revTPSS run on Al1 S2 Tl1 in I-4m2 finished: calculated VBM–CBM gap = 1.62 eV
PET-OMat-S (machine-learned potential) run on Au1 Ba2 Ca1 Sr1 in P4/mmm finished: E_form = -0.32 eV atom⁻¹
r²SCAN run on Sn4Pb2SeTe5 in P3m1 (remark: doubtful) finished: hole effective mass (harmonic mean over directions) = 0.062 m_0
SevenNet-l3i5 (machine-learned potential) run on Ca2 Ni2 Zn1 in Immm, +1.6% isotropic strain within the (100) plane finished: lowest q = 0 optical phonon frequency ν_opt (minus sign if imaginary) = 89.85 cm^-1
LDA run on fluorite-type CoSi2 in Fm-3m finished: density of electronic states g(E) within roughly 0.4 eV on either side of the Fermi level = 0.316 states/eV per atom
PET-MAD-S 1.6+D3(BJ) (machine-learned potential) run on Ga1 H12 N1 Sn3 in R3m (remark: doubtful: the cell is unstable against strain in DFT) finished: second-order elastic constant C11 = 9.76 GPa, second-order elastic constant C12 = 6.49 GPa, second-order elastic constant C13 = 3.81 GPa, second-order elastic constant C33 = 14.96 GPa, second-order elastic constant C44 = 2.83 GPa
GGA-PBEsol run on Ag1 Al1 Cd2 Te4 in I-42m finished: second-order elastic constant C13 = 38.97 GPa, second-order elastic constant C33 = 56.94 GPa, second-order elastic constant C44 = 21.43 GPa, VRH Poisson's ratio = 0.345, longitudinal sound velocity vl (polycrystalline) = 3.419 km/s, transverse wave speed cT in a polycrystalline solid = 1.661 km/s
SG4 run on Pb2MgSnSe4 in P2/m finished: average volume per atom = 25.7 Å^3/atom
r²SCAN run on In3 N8 Sc5 in Immm finished: electron effective mass = 0.41 m_0
WC run on AuGa in P-6m2 finished: density of electronic states g(E) within roughly 0.2 eV on either side of the Fermi level = 0.282 states/eV per atom, mean Fermi speed = 11.50 10⁵ m/s
GAM run on C4 Si3 Ti1 in P3m1, uniaxial ε_[1-100] = +2.4%, ε⊥ = 0 finished: calculated VBM–CBM gap = 1.12 eV
GGA-PBEsol run on Al3 Pd1 Zr2 in R-3m (remark: doubtful) finished: (ρλ)_ab = 19.57 10⁻¹⁶ Ω m²
sX-LDA run on Bi1 Cu1 Sn1 in F-43m finished: calculated VBM–CBM gap = 0.00 eV
GGA-PBEsol run on Ag2 Ir1 Mg6 in P-3m1 finished: density of electronic states g(E) within roughly 0.2 eV on either side of the Fermi level = 0.373 states/eV per atom
r2SCAN+D3(BJ) run on Au1 Rb1 Se1 in Cmcm finished: ⟨ε∞⟩ = 4.553, directionally averaged long-wavelength refractive index = 2.134
GGA-PBEsol run on Ga1 Ni1 Ti1 in P-62m, +1% isotropic strain within the (10-10) plane finished: density of electronic states g(E) within roughly 0.2 eV on either side of the Fermi level = 0.653 states/eV per atom, strain energy per atom = 2.326 meV per atom, mean biaxial stress (tension positive) = 2.596 GPa
r2SCAN+SOC run on Ga2 La3 in I4/mmm, +3% isotropic strain within the (001) plane finished: average volume per atom = 28.5 Å^3/atom
GGA-PBEsol run on LiHSe in Cc, +1.6% uniaxial strain along [001] finished: average volume per atom = 17.6 Å^3/atom
HSE run on CsRbHOBr in Cm (remark: doubtful: the cells may differ in a second way, such as a distortion that only some of them made, so their differences needn't come from the stated change) finished: calculated direct band gap = 4.745 eV
PET-OMAD-S (machine-learned potential) run on Al5 In1 P6 in C222 (remark: without LO-TO splitting) finished: highest Γ-point phonon frequency = 436 cm^-1
HSE06+D3 run on 2H-WS2, applied [11-20]–[0001] shear of +3.38% finished: calculated VBM–CBM gap = 1.66 eV [experimental value: unstrained WS2 (P63/mmc): band gap = 1.35 eV (indirect, bulk)]
HSE run on Ag2 Sn1 Zn1 in I-4m2 (remark: doubtful: it includes the strain energy of another functional's geometry) finished: E_form = 0.05 eV atom⁻¹
r²SCAN run on Mg2CdZnO4 in Cm finished: lowest q = 0 optical phonon frequency ν_opt (minus sign if imaginary) = 74.33 cm^-1, ⟨ε∞⟩ = 3.649, directionally averaged long-wavelength refractive index = 1.910
GGA-PBEsol run on Y2TeS in R-3m (remark: without LO-TO splitting) finished: highest Γ-point phonon frequency = 319 cm^-1
HSE run on CoCuPd8 in Cmmm finished: E_form = -0.16 eV atom⁻¹
rSCAN run on Sn1 Ti3 in Pm-3m finished: calculated VBM–CBM gap = 0.00 eV
PET-MAD-S 1.6 (machine-learned potential) run on Mg5 Te6 Zn1 in P-31m, +1% [0001] uniaxial strain finished: average volume per atom = 26.1 Å^3/atom
LDA run on In2 S1 Te1 in Pmn21, +1.2% [001] uniaxial strain finished: calculated direct band gap = 0.944 eV
PBEsol+DMFT run on B1 C1 Nb1 Zr1 in P4/mmm finished: largest persistent d-electron local moment in the paramagnet = 0.051 μ_B, maximum short-time (τ = 0) d-shell moment = 1.645 μ_B, effective mass enhancement = 1.025
r2SCAN+D3(BJ) run on Mo1 Nb1 Se3 Te1 in P3m1, -2% isotropic strain within the (0001) plane finished: average volume per atom = 21.7 Å^3/atom
OFR2 run on Mo3 Pt2 Ta3 in R32 finished: average volume per atom = 16.2 Å^3/atom
r²SCAN run on Ac1 La1 S4 Tl2 in P2/m finished: E_form = -1.76 eV atom⁻¹